PbTiO₃ crystallized in a perovskite lattice, (111) film at -2% biaxial strain, space group P1, pseudocubic axes a ≤ b ≤ c, single domain at 0 K and fixed strain | r2SCAN+rVV10 with PBEsol's Born charges and ε∞ (remark: this method missed its lab check; functionals give different space groups; the cell is polar, so this may be a frozen ferroelectric's response; one mode may be slightly unstable; r2SCAN+rVV10 missed a lab check of how strain shifts anatase's soft mode) | induced OOP polarization at 1 MV/cm (dielectrically softer sense) 9.20 μC/cm² | energy density ∫E dP on charging to 1 MV/cm in the softer of the two out-of-plane directions 5.23 J/cm³
Ba-substituted perovskite SrTiO₃ (4 Ba on Sr sites per 8 formula units), one quasi-random cell, (111) film at -2% biaxial strain, space group Cc, pseudocubic axes a ≤ b ≤ c, single domain at 0 K and fixed strain | r2SCAN+rVV10 with PBEsol's Born charges and ε∞ (remark: this method missed its lab check; functionals disagree on whether it's polar; for one orientation of the dopants; seems to include a switch that may be irreversible; the cell is polar, so this may be a frozen ferroelectric's response; r2SCAN+rVV10 missed a lab check of how strain shifts anatase's soft mode; omits the quantum motion that keeps real SrTiO3 non-polar) | induced OOP polarization at 1 MV/cm (dielectrically softer sense) 50.47 μC/cm² | energy density ∫E dP on charging to 1 MV/cm in the softer of the two out-of-plane directions 3.82 J/cm³